crystal & case & method & remark & result \\
\hline
rhenium interstitial in amorphous Ni50Zr50 & atom relaxed after insertion at the largest voids, unweighted mean over sites & RPBE on r2SCAN geometries & the same calculation in r2SCAN missed its lab check; a learned potential made the glass; some hops end in hardly any well; other atoms move most in some hops; single hops understate the barrier to diffusion & lowest single-hop migration barrier 0.93 eV \\
gold interstitial in amorphous Ru72B28 & atom relaxed after insertion at the largest voids, unweighted mean over sites & PBEsol on r2SCAN geometries & the same calculation in r2SCAN missed its lab check; a learned potential made the glass; some hops end in hardly any well; single hops understate the barrier to diffusion & lowest single-hop migration barrier 2.47 eV \\
an extra La atom in amorphous Ti38B25N37 & relaxed from the largest voids, mean over sites & RPBE on r2SCAN geometries & the same calculation in r2SCAN missed its lab check; a learned potential made the glass; other atoms move most in some hops; single hops understate the barrier to diffusion & lowest single-hop migration barrier 1.92 eV; transition-state solution energy for the easiest hop, relative to bulk lanthanum 1.93 eV \\
sodium interstitial in amorphous W39Si23N38 & atom relaxed after insertion at the largest voids, unweighted mean over sites & RPBE on r2SCAN geometries & the same calculation in r2SCAN missed its lab check; a learned potential made the glass; the glass settled further at some sites; single hops understate the barrier to diffusion & lowest single-hop migration barrier 2.19 eV; transition-state solution energy for the easiest hop, relative to bulk sodium 2.12 eV \\
magnesium interstitial in amorphous W64B20N16 & atom relaxed after insertion at the largest voids, unweighted mean over sites & r2SCAN meta-GGA & this method missed its lab check; a learned potential made the glass; a lower path may be missing; the glass settled further at some sites; single hops understate the barrier to diffusion & lowest single-hop migration barrier 2.29 eV; transition-state solution energy for the easiest hop, relative to bulk magnesium 2.99 eV \\
potassium interstitial in amorphous TaB2 & atom relaxed after insertion at the largest voids, unweighted mean over sites & RPBE on r2SCAN geometries & the same calculation in r2SCAN missed its lab check; a learned potential made the glass; single hops understate the barrier to diffusion & lowest single-hop migration barrier 1.88 eV; transition-state solution energy for the easiest hop, relative to bulk potassium 7.57 eV \\
an extra Hf atom in amorphous Ti35Al15N50 & relaxed from the largest voids, mean over sites & r2SCAN meta-GGA & this method missed its lab check; a learned potential made the glass; other atoms move most in some hops; single hops understate the barrier to diffusion & lowest single-hop migration barrier 2.12 eV \\
an extra B atom in amorphous W64B20N16 & relaxed from the largest voids, mean over sites & r2SCAN meta-GGA & this method missed its lab check; a learned potential made the glass; the glass settled further at some sites; single hops understate the barrier to diffusion & lowest single-hop migration barrier 1.31 eV; transition-state solution energy for the easiest hop, relative to bulk boron 1.07 eV \\
silicon interstitial in amorphous Ru46W28N26 & atom relaxed after insertion at the largest voids, unweighted mean over sites & PBEsol on r2SCAN geometries & the same calculation in r2SCAN missed its lab check; a learned potential made the glass; the glass settled further at some sites; single hops understate the barrier to diffusion & lowest single-hop migration barrier 1.40 eV; transition-state solution energy for the easiest hop, relative to bulk silicon 0.66 eV \\
silver interstitial in amorphous TiB2 & atom relaxed after insertion at the largest voids, unweighted mean over sites & r2SCAN meta-GGA & this method missed its lab check; a learned potential made the glass; the glass settled further at some sites; other atoms move most in some hops; single hops understate the barrier to diffusion & lowest single-hop migration barrier 2.77 eV; transition-state solution energy for the easiest hop, relative to bulk silver 4.14 eV \\
zinc interstitial in amorphous W50Si20N30 & atom relaxed after insertion at the largest voids, unweighted mean over sites & r2SCAN meta-GGA & this method missed its lab check; a learned potential made the glass; other atoms move most in some hops; some hops end in hardly any well; the glass settled further at some sites; single hops understate the barrier to diffusion & lowest single-hop migration barrier 1.51 eV; transition-state solution energy for the easiest hop, relative to bulk zinc 2.23 eV \\
hafnium interstitial in amorphous Ru72B28 & atom relaxed after insertion at the largest voids, unweighted mean over sites & PBEsol on r2SCAN geometries & the same calculation in r2SCAN missed its lab check; a learned potential made the glass; single hops understate the barrier to diffusion & lowest single-hop migration barrier 2.04 eV \\
silicon interstitial in amorphous Pd80Si20 & atom relaxed after insertion at the largest voids, unweighted mean over sites & PBEsol on r2SCAN geometries & the same calculation in r2SCAN missed its lab check; a learned potential made the glass; some hops end in hardly any well; single hops understate the barrier to diffusion & lowest single-hop migration barrier 0.50 eV \\
an extra Pd atom in amorphous Ru80P20 & relaxed from the largest voids, mean over sites & RPBE on r2SCAN geometries & the same calculation in r2SCAN missed its lab check; a learned potential made the glass; some hops don't start from their lowest state; single hops understate the barrier to diffusion & lowest single-hop migration barrier 1.05 eV \\
tungsten interstitial in amorphous W50Si20N30 & atom relaxed after insertion at the largest voids, unweighted mean over sites & r2SCAN meta-GGA & this method missed its lab check; a learned potential made the glass; other atoms move most in some hops; single hops understate the barrier to diffusion & lowest single-hop migration barrier 1.74 eV \\